Computed values

- hydroxylated monoclinic HfO2(-111), with 2.3 terminal OH and 2.3 bridging OH per nm², reaction Cr(CO)6 → Cr(CO)5* + CO (neutral ligand's displacement), 1.31 nm² cell: r2SCAN+rVV10 ΔZPE of the transition state relative to the separated reactants -0.04 eV, change in the reaction energy on including ZPE, for separated reactants going to separated products -0.04 eV
- zinc-blende GaAs (space group F-43m), Pd on Ga's site, net spin 3 μB at charge 0 and 2 μB at charge -1: DD-r2SCAN (remark: the spin is unsure; such values missed their lab check) vertical transition energy for radiative electron capture, initial charge state 0 0.62 eV, vertical absorption energy for exciting an electron from the defect at charge -1 to the conduction band 0.90 eV, E<sub>em</sub> for hole capture at q = -1 (vertical, if radiative) 0.45 eV, vertical excitation energy from the VBM to the defect level, initial charge state 0 0.73 eV
- a-Ga-Zn-O (cation ratio Ga:Zn = 2:1), Zn atom (bonded to 4 O at 1.93 to 2.10 Å), quenched structure 7, no defects: r2SCAN (remark: such values missed their lab check; a learned potential made the glass) nuclear quadrupole coupling constant C_Q of ⁶⁷Zn -19.3 MHz, EFG asymmetry parameter η 0.83
- BN (boron nitride), lattice B atom given an initial recoil energy, hexagonal BN structure, atom with 3 N neighbours, 192 atoms at 0 K, lattice from r2SCAN+rVV10, recoil direction [1 -0.49 -0.51 -0.02] (31° from a bond), passing 0.1 Å from the B atom 2.5 Å along the path: r2SCAN molecular dynamics peak kinetic energy of any non-PKA atom (11.9 eV recoil) 2.9 eV, peak kinetic energy of any non-PKA atom (17.2 eV recoil) 4.0 eV, peak kinetic energy of any non-PKA atom (20.6 eV recoil) 4.7 eV, peak kinetic energy of any non-PKA atom (24.8 eV recoil) 5.4 eV, peak kinetic energy of any non-PKA atom (29.7 eV recoil) 6.2 eV, peak kinetic energy of any non-PKA atom (35.7 eV recoil) 7.0 eV
- deprotonation of [B(C<sub>6</sub>H<sub>6</sub>O<sub>7</sub>)(OH)(H<sub>2</sub>O)] in water to give [B(C<sub>6</sub>H<sub>5</sub>O<sub>7</sub>)(OH)]⁻, H<sub>2</sub>O and H⁺, ligand, in any protonation state: citrate: PBE0-D3(BJ)/SMD//B3LYP-D4 with no outer waters and a literature proton hydration energy (remark: the same calculation in ωB97M-V/SMD missed its lab check; the method's mean absolute error on like measurements is 4.1 log units) −log K<sub>a</sub> at 25 °C -3.3
- LaF<sub>3</sub>(0001) facet, ligand transfer F* + HI → I* + HF, which hands I to a top La atom (originally bonded to 9 F), 1.33 nm² slab cell: rev-vdW-DF2//r2SCAN+rVV10 (remark: r2SCAN+rVV10 missed its lab check on barriers; a higher saddle may lie on the way; a lower path may exist; other bonds change too; the saddle may be that of another motion) activation energy from the adsorbed state 0.06 eV, apparent activation barrier relative to the separated reactants -0.20 eV, energy barrier of the back reaction from the adsorbed products 0.31 eV
- the transition state of the gas-phase ligand exchange TaH2I3 + AlH3 → TaH3I2 + AlH2I, singlet path: ωB97X-D3(BJ) d(Al–I) of the forming bond 3.02 Å, MBO(Al···I) for the bond being formed 0.26
- 4H-SiC (space group P63mc), Sc on Si's site next to interstitial H, 4H polytype, charge 0, on the Si site with 4 C at 1.88 to 1.89 Å: r2SCAN net Bader charge of one carbon atom located 0.5 Å from the centre of the defect -2.19 e, net Bader charge of one silicon atom located 2.0 Å from the centre of the defect 2.73 e, q<sub>Bader</sub>(Si) averaged over 2 atoms 2.1 Å from the defect center 2.73 e, net Bader charge of one carbon atom located 3.0 Å from the centre of the defect -2.73 e, 2-atom average QTAIM charge for the lower-valued of 2 kinds of C site 3.1 Å from the defect centre -2.73 e, 3-atom average QTAIM charge for the higher-valued of 2 kinds of C site 3.1 Å from the defect centre -2.62 e
- gaseous Y(SiH3)Cp2: ωB97X-D3(BJ) magnitude of the dipole moment 4.66 D
- CHCHCH/Si-covered δ-Ni<sub>2</sub>Si(100) (b < a < c, Ni-terminated, 15.3 Si/nm²), slab cell with a surface area of 1.05 nm²: optB88-vdW//rev-vdW-DF2 (remark: the same calculation in rev-vdW-DF2 missed its lab check on clean surfaces) formation energy with CH<sub>4</sub>(g) and H<sub>2</sub>(g) as reference states 2.92 eV, change in adsorbate binding energy from the clean surface (positive = weakened, negative = strengthened) -0.30 eV
- H interstitial near the interface of pseudomorphic In<sub>0.5</sub>Ga<sub>0.5</sub>As with InP(001), 3.1 Å from interface 1 on the In<sub>0.5</sub>Ga<sub>0.5</sub>As side, binds 1 As when charged +1 and 1 Ga when charged -1: HSE06 (remark: one site in one model) net spin moment, q = 0 1 μB, nearest-neighbour distance of the H atom (H–As), q = 0 1.701 Å, q<sub>IAO</sub>(H), charge state 0 -0.06 e, largest atomic Hirshfeld spin population, on As, charge state 0 0.30 μB
- low quartz (silicon dioxide), magnesium–nitrogen complex (Mg<sub>Si</sub>–N<sub>O</sub>), lowest-energy structure taken separately for each charge: HSE06 (remark: the supercell may bias an open shell's anisotropy; it may have changed its form; not checked against measurements) change in defect formation energy at +2% biaxial strain in the (001) plane for charge state 0 318 meV
- clean W(110) + 7.1 Cl/nm², recoil ejection of WCl2 from the surface, WCl<sub>2</sub> with its shared ligands kicked outward normal to the surface, its W bonded to 10 surface W atoms and its Cl atoms making 4 bonds to surface W, W 1.93 Å under the uppermost atom, 0.85 nm², 0 K, one run at 11.87 eV recoil: r2SCAN molecular dynamics net restoring force F acting on the recoiling WCl<sub>2</sub> at 17.2 fs 4.40 eV/Å, net restoring force F acting on the recoiling WCl<sub>2</sub> at 36.1 fs 4.58 eV/Å, net restoring force F acting on the recoiling WCl<sub>2</sub> at 60.17 fs 3.28 eV/Å, net restoring force F acting on the recoiling WCl<sub>2</sub> at 84.88 fs 2.96 eV/Å, net restoring force F acting on the recoiling WCl<sub>2</sub> at 114.19 fs 3.04 eV/Å, net restoring force F acting on the recoiling WCl<sub>2</sub> at 154.38 fs 2.04 eV/Å
- beta-trisilicon tetranitride (space group P6<sub>3</sub>/m), substitutional rhenium on the silicon site (Re<sub>Si</sub>), charge +2, spin 1/2, about Cs symmetry, nucleus: Si with 4 N at 1.71 to 1.77 Å, 3.05 Å from the atom with the most spin: r2SCAN on HSE06 geometries spin density integrated over the atom's Voronoi cell 0.013 electrons
- a-In-Ga-O (cation ratio In:Ga = 1:5), O atom (bonded to 2 In and 1 Ga; 2.74 Å from the defect) at an O vacancy holding two H (charge 0; as two H on metals; the missing O was bonded to 1 In and 2 Ga; nearest metals Ga at 1.6 Å, Ga at 2.1 Å, In at 2.4 Å, Ga at 3.2 Å and Ga at 3.6 Å): HSE06 on r2SCAN geometries (remark: such values missed their lab check; a learned potential made the glass) ¹⁷O NMR quadrupolar coupling parameter C_Q 4.68 MHz
- amorphous In-Ga-Zn oxide (In:Ga:Zn = 5:1:3), O atom (bonded to 4 In at 2.12 to 2.41 Å), defect-free, quenched sample 6: HSE06 on r2SCAN geometries (remark: such values missed their lab check; a learned potential made the glass; the sign means little, as η is near 1) ¹⁷O NMR quadrupolar coupling parameter C_Q -2.82 MHz
- rhombohedral GeTe (germanium monotelluride) (space group R3m), polar rhombohedral phase, resolved shear on (01-1-1) in [10-11], other stresses zero: r2SCAN linear-elastic shear modulus 23.7 GPa
- amorphous In-Ga-Zn-O (In:Ga:Zn = 3:2:1), O atom (bonded to 1 In and 2 Ga; 3.25 Å from the defect) at an O vacancy (charge 0; the missing O was bonded to 3 In; nearest metals In at 1.7 Å, In at 2.0 Å, In at 2.3 Å, Ga at 3.0 Å and Ga at 3.5 Å): r2SCAN (remark: such values missed their lab check; a learned potential made the glass) ¹⁷O NMR quadrupolar coupling parameter C_Q 4.60 MHz, EFG asymmetry parameter η 0.52
- a single Bi adatom on bare TiC(100): r2SCAN+rVV10 (remark: this method missed its lab check on barriers) hopping diffusion barrier E<sub>hop</sub> along the lowest-barrier direction 0.217 eV
- cubic Mo (molybdenum) (space group Im-3m), B_i-N_i defect pair, 108 atoms in the defect-free supercell: r2SCAN B–N interatomic distance (most energetically favourable geometry identified) 3.66 Å
- [CeF4(H2O)3]− in water, distorted capped trigonal prismatic, doublet: ωB97M-V/SMD//B3LYP-D4 with no outer waters E<sub>HOMO</sub> -7.814 eV, LUMO level (possibly a diffuse orbital) 0.503 eV, solvation energy ΔE<sub>solv</sub> in implicit solvent -312.5 kJ/mol, dipole moment (origin at the center of mass) 2.66 D
- first transition state in the aqueous cleavage of the Si-O bond of Si(CH3)2-O in the ring Si(CH3)2O(SiH2O) (a cluster model of a low-k organosilicate) by F⁻, 3 further explicit waters, etchant at 1 mol/L, associative path; at this point: Si-F forms: B3LYP-D4/C-PCM Si-O bond distance (bond to the leaving group) 1.744 Å, imaginary frequency (absolute value) 77 cm⁻¹, incipient Si–F bond length 2.705 Å, ∠(forming bond, bond to LG) 163 deg
- c-elemental silicon, substitutional palladium (Pd<sub>Si</sub>): G0W0 from r2SCAN + r2SCAN relaxation energies (remark: less sure for a partly filled d or f shell; not converged with the cell's size; not checked against measurements) E(+1/0) - E<sub>VBM</sub> 0.55 eV; vs measured: Si (Fd-3m): defect level above the valence band = 0.3 eV (for Pd, donor, substitutional, activation energy)
- a single Ga adatom on θ-TaN(0001), with a full layer of NH in the places of the next N: r2SCAN+rVV10 (remark: this method missed its lab check on barriers; the slab's magnetism may be an artefact; an idealized termination) hopping diffusion barrier E<sub>hop</sub> along the lowest-barrier direction 0.201 eV
- Ni(cyclo[CCHCHCHCH])Cp adsorbed on Ni/Si-terminated NiSi(010) (axes b < a < c): rev-vdW-DF2 (remark: this method missed its lab check; an adsorbate's ring lies on the surface, and has nearly left its metal) ΔE<sub>f</sub> (vs. Ni(s), CH<sub>4</sub>(g), H<sub>2</sub>(g)) 9.48 eV
- V_O near the orthorhombic Hf<sub>0.5</sub>Zr<sub>0.5</sub>O<sub>2</sub>(100)/amorphous Al<sub>2</sub>O<sub>3</sub> interface, 0.7 Å into the a-Al<sub>2</sub>O<sub>3</sub> from interface 1: HISS (remark: one site in one model; a lower structure may be missing; the same calculation in HSE06 missed its lab check) position of the +2/+1 level above the valence-band top of orthorhombic Hf<sub>0.5</sub>Zr<sub>0.5</sub>O<sub>2</sub> 5.10 eV
- amorphous In-Ga-Zn-O (In:Ga:Zn = 3:1:2), O vacancy with one H 3.6 Å away (charge 0; as H on metal; the missing O was bonded to 3 In and 1 Ga; the metals nearest to the vacant site are Zn at 1.7 Å, Ga at 1.8 Å, In at 2.5 Å, Zn at 2.9 Å and Zn at 3.5 Å): r2SCAN (remark: not checked against measurements; a learned potential made the glass; this form is never the stable one in HSE06) RMS field spread σ<sub>B</sub> of the whole In, Ga and H EPR hyperfine pattern about its center of gravity 64.5 mT, square root of the second central moment of the full EPR spectrum due to In, Ga and H hyperfine interactions without the nucleus contributing most 19.6 mT, unpaired-spin participation ratio relative to the cell size (about 170 atoms) 0.048
- a-In-Zn-O (cation ratio In:Zn = 1:5), O atom (bonded to 2 In and 3 Zn; 2.66 Å from the defect) at an O vacancy holding two H (charge +2; as one H on metal and a hydroxyl; the missing O was bonded to 2 In and 2 Zn; nearest metals Zn at 1.8 Å, In at 2.4 Å, In at 2.4 Å, Zn at 2.8 Å and Zn at 3.6 Å): LAK on r2SCAN geometries (remark: such values missed their lab check; a learned potential made the glass) ¹⁷O NMR quadrupolar coupling parameter C_Q 1.10 MHz
- EtSH adsorbed on bare monoclinic ZrO2(001), coverage 0.93 per nm², intact: r2SCAN+rVV10 (remark: not checked against measurements; the surface is metastable, as it has a lower form; at best metastable, as a reacted form is lower in r2SCAN+rVV10) binding energy to the surface (negative if bound) -1.19 eV
- CH<sub>3</sub>C* → CH<sub>3</sub>* + C* on the Mo/Si-terminated (110) facet of tetragonal MoSi<sub>2</sub>: rev-vdW-DF2 (remark: not checked against measurements) reaction energy with each species adsorbed separately 0.87 eV
- a-Ga-Zn-O (cation ratio Ga:Zn = 1:5), Zn atom (bonded to 4 O; 3.29 Å from the defect) at interstitial H (charge -1; as a hydroxyl; nearest metals Zn at 2.5 Å, Zn at 2.6 Å, Zn at 2.7 Å, Zn at 2.8 Å and Zn at 2.9 Å): r2SCAN (remark: not checked against measurements; a learned potential made the glass; metals trap two of the electrons, and in HSE06 such forms are almost never as stable as charge +1; includes a lasting rearrangement of the glass; without the cell's charged background, about 0.2 eV higher per unit of positive charge; with the core hole its sign may differ) initial-state chemical shift of the Zn 1s binding energy from its mean in the defect-free film 0.04 eV, initial-state Zn 1s core-level binding energy shift relative to the same atom in the defect-free structure -0.03 eV
- trigonal Te (space group P3121), Bi on Te's site: DD-RSH-CAM + a hydrogenic model with r2SCAN's band mass (remark: an unsure finite-size correction; spin-orbit coupling matters here, and is left out; this method missed its lab check) acceptor ionization energy (0/-1) 0.00 eV, E<sub>CBM</sub> - E(0/-1) 0.41 eV